Computed values

Within r2SCAN, Hf2TiO5 (space group Cmc21) (at 8 GPa) (remark: doubtful: the cell's symmetry or starting geometry may have kept it from a lower structure) is found to have a volume per atom of 12.7 Å³ per atom. Pt5NiP (space group P4/mmm) was studied in PET-OMat-S (machine-learned potential), where its volume per atom equals 15.0 Å³ per atom. Hf2Pt3Ni3 (space group Pmmm) was studied in MACE-MPA-0 (machine-learned potential), where its volume per atom equals 14.7 Å³ per atom. Within PET-OMAD-S (machine-learned potential), SnGe6Si (space group Amm2) is found to have a volume per atom of 23.8 Å³ per atom. CSe2 (carbon diselenide) (space group P42/mnm) was studied in PET-OMAD-S+D3(BJ) (machine-learned potential), where its volume per atom equals 26.1 Å³ per atom. Sn6TeSe (space group Pmm2) (+1.6% biaxial strain in the (010) plane) was studied in LDA, where its volume per atom equals 28.1 Å³ per atom. AuGa2Sb3As6 (space group P3m1) was studied in r2SCAN+D3(BJ), where its volume per atom equals 27.9 Å³ per atom. Y2CoAuO6 (space group R-3) was studied in r2SCAN, where its volume per atom equals 11.8 Å³ per atom. BaSrTi2O6 (space group Pmm2) was studied in r2SCAN, where its volume per atom equals 12.4 Å³ per atom. Within PBEsol, Hf2GaN (space group R-3m) is found to have a volume per atom of 15.1 Å³ per atom. ZnY2SnN4 (space group I-42m) was studied in HSE06, where its volume per atom equals 15.8 Å³ per atom. Within r2SCAN, Rb3TcO4 (space group I-42m) (+2% uniaxial strain parallel to [100]) is found to have a volume per atom of 21.1 Å³ per atom. Within PBEsol, NiS2O7 (space group P-1) is found to have a volume per atom of 12.9 Å³ per atom. ZrNiGa (space group P-62m) was studied in PET-MAD-S 1.6 (machine-learned potential), where its volume per atom equals 15.6 Å³ per atom. Within PBEsol+U, YPt4Ag (space group F-43m) is found to have a volume per atom of 17.4 Å³ per atom. GeBi2S2Te2 (space group Pmm2) (at 1 GPa) was studied in B3LYP, where its volume per atom equals 32.5 Å³ per atom.